Computed values

BeHg2Te3 (space group Cmc21), (100) facet, 6.5 Å thin film / DFT (PBEsol) / surface energy per unit area 0.2 J m-2
La2Pd2Bi (space group P4/mbm), neutral La vacancy defect, pure-element reservoirs, 30-atom supercell / DFT-LDA (remark: doubtful: it includes the strain energy of another functional's geometry) / E_f 3.8 eV
Y2NiZn7 (space group P-4m2), neutral antisite Ni on the Zn sublattice (site 5 of 5), pure-element reservoirs, 30-atom supercell / r2SCAN meta-GGA / E_f 0.1 eV
Pt2S3Se, substitutional Te on the S site (site 1 of 3) in a sheet, Te doping level: 8.33% / HLE17 (remark: doubtful) / VBM depth below vacuum 7.2 eV
MgBi2Te4 (space group R-3m), 2D slab, layer count 1 / r2SCAN+rVV10 / E_f -0.4 eV atom⁻¹
Ag3Cu7 (space group P4mm), (110) facet, 3.9 Å thin film / MACE-MPA-0 (machine-learned potential) / surface energy per unit area 1.1 J m-2
Ca2AuN (space group Cmcm), Bi substituting for Au, 25% Bi / r2SCAN meta-GGA (remark: doubtful: the moment doesn't fit the electron count, so bands are partly filled on this k-mesh) / total magnetic moment per cell 1.04 μB / largest atomic spin magnetic moment 0.145 μB
Hf6SnC (space group R-3), (11-20) facet, 4.2 Å thin film / r2SCAN meta-GGA / WF 3.6 eV
2H-NbS2 (space group P63/mmc), Rh substituting for Nb, 1 in 8 / PET-OMat-S (machine-learned potential) (remark: doubtful: it includes the strain energy of another functional's geometry) / ΔE_sub 2.1 eV
HfZr2TiN4 (space group P4mm) / r2SCAN+SOC (remark: doubtful: it includes the strain energy of another functional's geometry) / E_f -1.9 eV atom⁻¹
Ti3In2Se6 (space group C2/m) / MACE-MPA-0 (machine-learned potential) (remark: without LO-TO splitting) / highest phonon wavenumber at q = 0 (without LO–TO splitting) 252 cm⁻¹
InGa3Al3As7 (space group Cm) / HISS / calculated widest gap in the density of states around EF 1.411 eV / calculated gap between the highest occupied and lowest unoccupied levels 1.411 eV